Formula & Symmetry & Case & Theory & Density of states within about 0.4 eV of the Fermi level [states/eV per atom] \\
\hline
Ge & Ia-3 & Sb substituting for Ge, 6.25% Sb & PBE & 0.313 \\